At the transition-state theory on HSE06-D3(BJ)//r2SCAN+rVV10 level, the reaction O-H* + Ru(C6H6)(chd) → O-Ru(C6H6)(chd·H)* (Ru(C6H6)(chd) = (benzene)(1,3-cyclohexadiene)ruthenium) at a full inhibitor layer of acetic acid (bound by AcOH + OH* → C2H3O2* + H2O; 0.7 per nm²) on methyl-terminated amorphous SiO2 with residual OH (2.8 Si-CH3 and 1.4 OH per nm²), a model of SiOCH (surface cell area 1.45 nm², p = 10 Pa) (remark: not checked against measurements; a spectator ligand has slipped on or left its metal; from a constrained structure, not a true saddle; one patch of a glass that a learned potential made; the slab may have a lower form; with estimated vibrations) shows an Arrhenius activation energy referenced to the adsorbed state at 250 °C of 2.22 eV, a base-10 logarithm of the unimolecular rate constant from the adsorbed state in s⁻¹ at 250 °C of -9.9, a log10 of the reverse rate constant in s⁻¹ at 250 °C of 6.1 and a log10 of the forward turnover frequency in s⁻¹ at 250 °C, neglecting the reverse reaction of -18.0.

At the ωB97M-V//ωB97X-D3(BJ) level, the gas-phase dissociation AlMe2(OSiH3)⁻ → AlMe2 + SiH3O⁻ (remark: not checked against measurements) shows an energy of dissociation at 0 K of 2.78 eV.

At the r2SCAN+rVV10 level, the removal of one surface atom as HfCl4(g) on amorphous HfO2 with a starting OH coverage of 6.7 nm⁻² and an adsorbed HCl loading of 5.0 nm⁻² (1.20 nm² surface cell) (remark: not checked against measurements; a rebuilt layer, which a real surface needn't reach; an upper bound; one patch of a glass that a learned potential made) shows a minimum removal energy over the sites sampled, any ligands coming from the surface of 5.19 eV.

According to RPBE ΔSCF on r2SCAN+rVV10 geometries, a C atom (bonded to 2 H, O and C) of intact adsorbed EtOH on Ru(0001), with a quarter layer of O in hcp hollows (2×2) (coverage 0.99 per nm²) (remark: not checked against measurements) has a core-level C 1s binding-energy shift (relative to C bonded to 2 H, O and C in gaseous EtOH, after adding the adsorbate-free surface's work function) of -0.84 eV.